Simulation summary

Crystal & Space group & System & Functional & Remark & Result & lab value \\
\hline
substrate-free (001) film of beta-Ga2O3 (C2/m) made up of 6 cationic layers & - & Miller-indexed on a 12.2 × 3.0 × 5.8 Å cell, 2×1 surface supercell, 2 × (O → NH) on each face per 37 Å² cell & LDA on r²SCAN+rVV10 geometries & not checked against measurements & surface formation energy (mean of both faces, relative to the crystal and free NH3 and H2O at 0 K) 1.7 J m-2; energy relative to the bulk β (C2/m) phase and free NH3 and H2O at 0 K 320.7 meV per cation; total-energy change per substitution of NH for O on the bare film, with uptake of NH3 and release of H2O (negative when energetically favoured) -0.049 eV & - \\
free-standing (100) slab of nonpolar orthorhombic (Pbcn) Hf0.5Zr0.5O2 with 6 cation layers & - & alternating Hf/Zr planes, 2 F substituting for each of 1 O per 30 Å² per side, indexed to a 4.9 × 5.7 × 5.2 Å cell & PBEsol on r²SCAN+rVV10 geometries & not checked against measurements & surface formation energy (mean of both faces, relative to the crystal and free HF and H2O at 0 K) 0.4 J m-2; energy measured from bulk monoclinic (P21/c) and reservoirs of free HF and H2O at 0 K 280.1 meV per cation; energy of the parent bulk crystal relative to the bulk monoclinic (P21/c) phase 146.2 meV per cation; absolute value of the vacuum-level discontinuity across the film 0.00 eV & - \\
Co (cobalt) & No. 194 & (20-21) surface, vicinal, unreconstructed, terrace plane: (10-11), terrace termination: short d_12, edge termination: lowest PBEsol energy, min. CN: 8 (Co) & r²SCAN+rVV10 on rescaled PBEsol geometries & not checked against measurements & surface formation energy 2.8 J m-2 & Co (phase not stated): mean surface energy = 2.282 J/m² (high temperature, printed temperature unit doubtful) \\
freestanding rutile-type TiO2 (P42/mnm) nanosheet with (001) faces and a thickness of 10 cation layers & - & 4 × (one O → 2 F) per face, 2×2 cell, 84 Å² & r²SCAN+rVV10 & not checked against measurements & surface formation energy (mean of both faces, relative to the crystal and free HF and H2O at 0 K) 0.0 J m-2; surface reaction energy for HF on the bare film, per O swapped for 2 F with H2O eliminated (negative if downhill) -2.225 eV; absolute value of the vacuum-level discontinuity across the film 0.02 eV; shift in bulk-based ionization potential from the bare-slab value (averaged over both surfaces) 2.67 eV & - \\
WSi2 (tungsten disilicide) & - & (5 4 -3)-oriented surface, C11b structure, unreconstructed, vicinal to (110) & RPBE on rescaled PBEsol geometries & not checked against measurements & surface formation energy 2.2 J m-2 & - \\
substrate-free (10-10) slab of 4 cation planes cut from hexagonal La2O3 (space group P-3m1) & - & 2 H2O adsorbed per side per 48 Å², (2×1) surface unit cell, indices of the 3.9 × 3.9 × 6.1 Å bulk cell & PBEsol on r²SCAN+rVV10 geometries & the same calculation in r2SCAN+rVV10 missed its lab check & surface formation energy (mean of both faces, relative to the crystal and free H2O at 0 K) 0.0 J m-2 & - \\
freestanding rutile-type GeO2 (P42/mnm) nanosheet with (110) faces and a thickness of 4 cation layers & - & 2 by 1 cell, each surface having taken up 2 HF for every 36 Å² & r²SCAN on r²SCAN+rVV10 geometries & not checked against measurements & surface formation energy (mean of both faces, relative to the crystal and free HF at 0 K) -0.3 J m-2; E_rel (refs. bulk P42/mnm rutile and free HF, 0 K) -85.7 meV per cation; E_ads per HF on the clean slab (negative if exothermic) -1.636 eV & - \\
a free-standing (111) film of 10 cation layers cut from polar orthorhombic (Pca21) HfO2 & - & polar axis c, with 4 H2O taken up on each face and 1 × (H⁺ taken off on the positive face and H⁺ added on the negative face) per 45 Å² cell & r²SCAN+rVV10 & not checked against measurements & surface formation energy (mean of both faces, relative to the crystal and free H2O at 0 K) -0.3 J m-2; energy with respect to the bulk monoclinic (P21/c) phase and isolated H2O at 0 K 3.8 meV per cation; energy of the parent bulk crystal relative to the bulk monoclinic (P21/c) phase 44.8 meV per cation; ΔE per cell for H2O uptake by the bare film (ΔE < 0 is favorable) -12.621 eV & - \\
Ir (iridium) & No. 225 & (11 9 -1)-oriented surface, stepped surface with (110) terraces, unreconstructed & PBEsol & not checked against measurements & surface formation energy 3.4 J m-2 & - \\
TiN (titanium nitride) & No. 225 & (223) surface, unreconstructed step vicinal to Ti-terminated (111), second-lowest-energy edge termination in PBEsol at midway chemical potentials, least-coordinated atom Ti with 3 neighbours, 0.33 excess N per step period relative to bulk and terraces & RPBE on rescaled PBEsol geometries & not checked against measurements & surface formation energy (chemical potentials midway between the pure elements' limits) 2.9 J m-2 & - \\